Computed values

With DFT-LDA, we obtain for the (100) surface plane of CdHgZn3Se5 (Imm2) (film thickness 8.2 Å) a calculated band gap Eg of 1.1 eV. With HSE06 hybrid DFT, we obtain for hexagonal delafossite YCuO2 a calculated band gap Eg of 4.0 eV. In the lab, YCuO2 (phase not stated) shows an optical gap of 3.5 eV. With r2SCAN+SOC, we obtain for the (110) surface of MgPtPdAl (F-43m) (17.4 Å film) a calculated band gap Eg of 0.0 eV. Calculations on the (001) surface plane of Fe4Pd4Ni (I4/mmm) (film thickness 7.2 Å) with HSE06 hybrid DFT yield a calculated band gap Eg of 0.0 eV. With HSE06 hybrid DFT, we obtain for PtHg (P4/mmm) a calculated band gap Eg of 0.0 eV. Calculations on the (110) surface plane of ScTa4Fe5 (P4/mmm) (film thickness 6.4 Å) with HSE06 hybrid DFT yield a calculated band gap Eg of 0.0 eV. Calculations on the (11-20) surface of Zn2In2O5 (R3m) (3.4 Å film) with DFT (PBEsol) yield a calculated band gap Eg of 1.0 eV. In the lab, Zn2In2O5 (phase not stated) shows a band gap of 2.9 eV (3.6e+20 carriers per cm³). With r2SCAN-L, we obtain for Ag2Cu7 (Immm) a calculated band gap Eg of 0.0 eV. With r2SCAN meta-GGA, we obtain for the (110) surface plane of CuPtSb (F-43m) (film thickness 6.4 Å) a calculated band gap Eg of 0.0 eV. Calculations on the (11-20) surface plane of VPdS2 (P-6m2) (film thickness 9.2 Å) with HSEsol yield a calculated band gap Eg of 0.0 eV. Calculations on Ba2CuO4 (I4/mmm) with HSE06 hybrid DFT yield a calculated band gap Eg of 0.0 eV. With HSE06 hybrid DFT, we obtain for a (11-20) film of PdAuCuSn2 (about 9 Å thick (on the ordered crystal's own axes)) a calculated band gap Eg of 0.0 eV. Calculations on GaAl3P2Sb2 (Cm) with HSE06 hybrid DFT yield a calculated band gap Eg of 1.1 eV. With vdW-DF2, we obtain for the (100) surface of Mg4NiO5 (C2/m) (12.8 Å film) a calculated band gap Eg of 0.0 eV. Calculations on Ti4RhCo (P4/mmm) with HISS yield a calculated band gap Eg of 0.0 eV. Calculations on FePt2Ni (C2/m) with HLE17 yield a calculated band gap Eg of 0.0 eV.